First-principles data

DD-r²SCANH run on MgSiO3 post-perovskite [Cmcm], -1% uniaxial strain along [010] finished: theoretical band gap = 9.1 eV [experiment: unstrained MgSiO3 (enstatite, Pbca): band gap = 8.8 eV (300 K, normal-incidence specular reflectance)]
PBE0-1/3 run on RbTaSe2 [P-6m2, no. 187] finished: theoretical band gap = 1.9 eV
LDA run on TiSi3O8 [C2/m, no. 12] finished: theoretical band gap = 1.7 eV
HSE12s run on Heusler ScCu2In [Fm-3m] finished: theoretical band gap = 0.0 eV
HSE06 run on SrCaN4 [C2, no. 5], +2% uniaxial strain along [010] finished: theoretical band gap = 0.0 eV
r²SCANh run on SrNaN [I4mm, no. 107] finished: theoretical band gap = 1.3 eV
HSE12s run on Ti5NbAl2C4 [P3m1] finished: theoretical band gap = 0.0 eV
optB88-vdW+U run on Hg2MgSe2Te [I-4m2, no. 119] finished: theoretical band gap = 0.0 eV
PBEsol run on V4Cr2N3 [C2, no. 5] finished: theoretical band gap = 0.0 eV
r²SCAN+SOC run on Rb2KTlBr4 [P2/m, no. 10] finished: theoretical band gap = 3.9 eV
M06-SX run on GeS [P3m1] finished: theoretical band gap = 1.2 eV [experiment: GeS (orthorhombic, Pnma): band gap = 1.65 eV (direct)]
r2SCAN run on MoN [P63/mmc, no. 194], +1.5% uniaxial strain along [0001] finished: theoretical band gap = 0.0 eV [experiment: unstrained MoN (hexagonal, ordered, P63mc): band gap = 0 eV (a metal, no gap)]
HSE06 run on Cs2ZrF6 [P-3m1, no. 164] finished: theoretical band gap = 9.1 eV
HSE06 run on Ti5W3 [P4/mmm] finished: theoretical band gap = 0.0 eV
HSE06 run on Co2NiSi3P6 [C2, no. 5], at 8 GPa finished: theoretical band gap = 0.0 eV
HISS run on Ti2PtAl3 [R-3m, no. 166] finished: theoretical band gap = 0.0 eV